Computed values

When C at the N position (site 3 of 7) in Al3GaIn3N7 (R3m) (1 in 21) is calculated with GGA-PBEsol, the substitutional energy is 3.79 eV.

When a substitutional Na dopant in α-tin (Fd-3m) (1 in 32) is calculated with GGA-PBEsol, the substitutional energy is 1.38 eV.

When As at the S position (site 3 of 5) in Zn7S5Te2 (P1) (1 in 10) is calculated with GGA-PBEsol (remark: doubtful), the substitutional energy is 2.03 eV.

When Nb at the Ni position in gamma-nickel orthosilicate (1 in 8) is calculated with r²SCAN (remark: doubtful), the substitutional energy is 0.14 eV.

When Sn at the Pt position in L12 AlPt3 (1 in 24) is calculated with r²SCAN+rVV10, the substitutional energy is -0.36 eV.

When Nb at the Ga position in chalcopyrite AGSe (1 in 8) is calculated with GGA-PBEsol, the substitutional energy is 1.32 eV.

When Mn at the Cu position (site 3 of 3) in ZnCu5Pt2 (Pbam) (1 in 20) is calculated with r²SCAN (remark: doubtful: it includes the strain energy of another functional's geometry), the substitutional energy is -0.50 eV.

When Bi substituting for Ge in SnPtGe (F-43m) (1 in 8) is calculated with HSE06, the substitutional energy is 0.72 eV.